{"formula": "(001) SnF4", "case": "reaction Sn* + F* + SiI4(g) → SnI* + SiFI3(g) at a top Sn atom (originally bonded to 6 F), cell area 1.65 nm²", "xc": "RPBE//r2SCAN+rVV10", "remark": "not checked against measurements", "energy change on ligand uptake [eV]": -0.96}
{"formula": "gas-phase dissociative ionization e⁻ + Hf(NMe2)(OEt) → Hf(NMe2) + OEt⁺ (rearranged) + 2 e⁻", "xc": "ωB97M-V//ωB97X-D3(BJ)", "remark": "not checked against measurements", "thermochemical threshold Eth(0 K) [eV]": 11.36}
{"formula": "gaseous RuBr2(CO)", "case": "name: dibromo(carbonyl)ruthenium", "xc": "ωB97M-V//ωB97X-D3(BJ)", "remark": "not checked against measurements; a ground state's spin is unsure", "adiabatic ionisation energy [eV]": 9.07}
{"formula": "gaseous ZnEt2(NCMe)", "case": "name: (acetonitrile)diethylzinc", "xc": "B2GP-PLYP-D3(BJ)//ωB97X-D3(BJ)", "remark": "not checked against measurements; the ion is at best metastable", "vertical electron detachment energy of the anion [eV]": 1.28}
{"formula": "amorphous In-Ga-Zn oxide (In:Ga:Zn = 1:2:1)", "case": "O atom (of a hydroxyl; neighbours Ga at 1.92 Å (which has 5 O), Zn at 2.07 Å (5 O); H at 0.971 Å; 0.97 Å from the defect) at interstitial H (charge -1; as a hydroxyl; nearest metals Ga at 2.4 Å, Zn at 2.5 Å, Zn at 2.5 Å, In at 2.6 Å and Ga at 2.8 Å)", "xc": "r2SCAN meta-GGA", "remark": "such values missed their lab check; a learned potential made the glass; metals trap two of the electrons, and in HSE06 such forms are almost never as stable as charge +1; the sign means little, as η is near 1", "nuclear quadrupole coupling constant C_Q of ¹⁷O [MHz]": 6.94, "asymmetry parameter η of the electric field gradient tensor": 0.81}
{"formula": "α-quartz SiO2(0001) with 9.7 F per nm²", "case": "band of the Si-F stretch of F bonded to Si (the higher in wavenumber of 2 such; one mode per cell), simulation cell of 1.4 nm²", "xc": "r2SCAN+rVV10", "mean bond length ⟨r⟩ of the stretching bonds [Å]": 1.564, "bond-parallel Cartesian force constant k∥ between the two bonded atoms [eV/Å²]": 34.8}
{"formula": "pristine (0001) facet of Ru", "case": "ordered monolayer of the carboxylic acid C12H24O2 (R-COOH → RCOO* + ½ H2, R = undecyl), 4.54 molecules per square nanometre, with 2 in the computational cell", "xc": "BEEF-vdW on rev-vdW-DF2 geometries", "remark": "not checked against measurements", "average reaction energy per adsorbate (uncoated surface and gas as reference, negative = favourable) [eV]": -1.64, "substrate workfunction (WF) before SAM deposition [eV]": 5.23}
{"formula": "a-C:H (36 at.% H, C96H54)", "case": "reaction C=C + H2O → C(OH)-CH of one molecule with one C=C bond, at one 1.34 Å bond picked as typical, with the attacked C bonded to 1 H and 2 C, and the double bond's other C to 3 C at angles of 117° and 126° to the bond, at the transition state", "xc": "r2SCAN+rVV10", "remark": "the glass is a bond-switching model", "Bader charge on the attacked C atom [e]": -0.02, "Bader charge of the double bond's other C [e]": -0.03, "partial charge (Bader) on the molecule's O [e]": -1.12, "QTAIM charge of the transferred H atom [e]": 0.26}
{"formula": "corundum (aluminum(III) oxide)", "case": "substitutional Ga impurity at the Al site (Ga_{Al}), charge +1, spin 1/2, about C1 symmetry, nucleus: Al with 6 O at 1.85 to 1.97 Å, 3.33 Å from the atom with the most spin", "xc": "HSE06 hybrid DFT", "remark": "the isotropic part lacks core polarization", "isotropic hyperfine parameter a for ²⁷Al [MHz]": -9.01, "axial hyperfine coupling constant b of ²⁷Al with A∥ = a + 2b [MHz]": 0.65}
{"formula": "amorphous In-Ga oxide (In:Ga = 1:1)", "case": "In atom (bonded to 6 O; to 5 O without the defect; 3.72 Å from the defect) at an O vacancy (charge +2; the missing O was bonded to 2 In and 1 Ga; nearest metals Ga at 2.5 Å, In at 2.5 Å, In at 2.6 Å, Ga at 2.7 Å and In at 3.4 Å)", "xc": "r2SCAN meta-GGA", "remark": "such values missed their lab check, which had only other elements; a learned potential made the glass", "¹¹⁵In nuclear quadrupole coupling constant (C_Q) [MHz]": -217, "asymmetry parameter η of the electric field gradient tensor": 0.82}
{"formula": "gaseous RuHBr2", "xc": "PBE0-D3(BJ)", "Ru-L bond length (L bound through H) [Å]": 1.555, "Ru-L bond length (L bound through Br) [Å]": 2.345, "IAO atomic charge at the Ru centre [e]": 0.74, "q(Ru) of the central atom from Bader analysis [e]": 0.86}
{"formula": "shorted FeCAP made of (111)-oriented Pca21 Hf0.5Zr0.5O2 and Ru(0001) electrodes", "case": "6 cation planes thick, ordered alloy, hcp Ru strained to fit the film, abrupt single-domain model, polarization counted from cubic fluorite, with La in place of all the outermost cations and 1/2 O removed for each outermost cation at its top interface, polarized toward the top interface", "xc": "LDA on r2SCAN+rVV10 geometries", "remark": "not checked against measurements", "Ez in the film (+z along the out-of-plane polarization) [MV/cm]": 2.8}
{"formula": "elementary step SiH2Cl2* + * → SiHCl2* + H* on Mo(321)", "xc": "RPBE//rev-vdW-DF2", "remark": "it probably has a faster way to split; the saddle is mainly another motion than the bond's breaking; further bonds break past the saddle", "forward activation barrier from the adsorbed reactant [eV]": 0.20, "apparent activation energy relative to the gas-phase reactant [eV]": 0.26}
{"formula": "COH on the Si-terminated (110) surface of Mo5Si3", "xc": "rev-vdW-DF2", "minimum bond length from adsorbed-species carbon to surface molybdenum [Å]": 2.03, "C–O bond distance in the adsorbate [Å]": 1.32, "O–H bond distance in the adsorbate [Å]": 0.98}
{"formula": "ionization of [Ga(OH)(H2O)5]²⁺ in water to H⁺ and the conjugate base [Ga(OH)2(H2O)4]⁺", "xc": "ωB97M-V/SMD//B3LYP-D4 with no outer waters and a literature proton hydration energy", "remark": "this method missed its lab check; the method's mean absolute error on like measurements is 4.1 log units", "−log Ka at 25 °C": -1.5, "ΔrG° at 25 °C [kJ/mol]": -8.4}
{"formula": "P_Sn in free-standing monolayer 1T-SnS2", "xc": "HSE06 hybrid DFT", "remark": "a lower bound, as the guest's own compounds aren't counted; not checked against measurements", "formation energy of the defect in its neutral state, Sn-rich, with P from black P [eV]": 2.27, "formation energy of the defect in its neutral state, S-rich, with P from black P [eV]": 0.91}